DFT results

1. Li4SiGeS6 (Cm), +3% biaxial strain in the (001) plane: HSE06 longest S bond length in the first coordination shell 2.637 angstrom, out-of-plane strain ε⊥ for the (001) orientation -1.689 %
2. PdS6Br2 (P-1): r2SCAN+rVV10 longest S bond length in the first coordination shell 2.296 angstrom
3. ZrHgCu2S2Te2 (C2), -2.25% uniaxial strain along [001]: HSE06 longest S bond length in the first coordination shell 2.644 angstrom, mean lateral strain ε_lat 0.931 %
4. SnPb2SrTe3S (Pm), +1% uniaxial strain along [100]: HSE06 longest S bond length in the first coordination shell 3.126 angstrom, mean lateral strain ε_lat -0.314 %
5. S8O (Pca21), at 4 GPa: r2SCAN+D3(BJ) longest S bond length in the first coordination shell 2.199 angstrom, relative change in volume ΔV/V0 -16.78 %
6. bismuthinite (Bi2S3), -1.5% biaxial strain in the (100) plane: r2SCAN+D3(BJ) longest S bond length in the first coordination shell 2.984 angstrom, out-of-plane strain ε⊥ for the (100) orientation 1.473 %
7. Sn4Ge2S3Te3 (P2/m), at 3 GPa: r²SCAN longest S bond length in the first coordination shell 3.156 angstrom, relative change in volume ΔV/V0 -5.840 %
8. C10H20N6NiO8S2 (P-1), at 2 GPa: rVV10 longest S bond length in the first coordination shell 1.731 angstrom, relative change in volume ΔV/V0 -6.962 %
9. C8H9NOS (P-1): HSE06+D3 longest S bond length in the first coordination shell 1.666 angstrom
10. wurtzite-stannite CdCu2GeS4, -1.6% uniaxial strain along [001]: HSE06 longest S bond length in the first coordination shell 2.559 angstrom, mean lateral strain ε_lat 0.505 %
11. C3H5NS2 (P-1), at 4.5 GPa: HSE06+D3 longest S bond length in the first coordination shell 1.794 angstrom, relative change in volume ΔV/V0 -19.53 %
12. ZnMg4SSe4 (P1), -2% uniaxial strain along [001]: HSE06 longest S bond length in the first coordination shell 2.462 angstrom, mean lateral strain ε_lat 0.667 %
13. BaSrHfS4 (Cmmm), +1% biaxial strain in the (001) plane: HSE06 longest S bond length in the first coordination shell 2.582 angstrom, out-of-plane strain ε⊥ for the (001) orientation -0.829 %
14. C6Al2Cl10N2S4 (P-1): HSE06+D3 longest S bond length in the first coordination shell 1.703 angstrom
15. triclinic NbS3: HSE06+D3 longest S bond length in the first coordination shell 2.647 angstrom
16. C7H16F3NO3S (P-1), at 2 GPa: HSE06+D3 longest S bond length in the first coordination shell 1.437 angstrom, relative change in volume ΔV/V0 -11.66 %